[r2SCAN+rVV10] L12 TiPt3 (space group Pm-3m), In substituting for Ti, 1 in 8 (remark: doubtful): substitution energy = 1.25 eV
[MACE-MPA-0 (machine-learned potential)] Cd4Zn4S7Se (space group P3m1), Cu substituting for Zn (site 3 of 4), 1 in 12: substitution energy = 1.45 eV